Simulation summary

Sr₂Sn₃Bi₃ (P6̄2m)
functional: r²SCAN+rVV10
D(EF): 0.37 per eV per atom

CaLaPt2Si2 (P-3m1)
functional: r²SCAN
D(EF): 0.78 per eV per atom

Zr₄AuGeC₂ (P6̄m2)
functional: r²SCAN
D(EF): 0.46 per eV per atom

Sr₅Ga₅Si (P6̄m2)
functional: r²SCAN
D(EF): 0.34 per eV per atom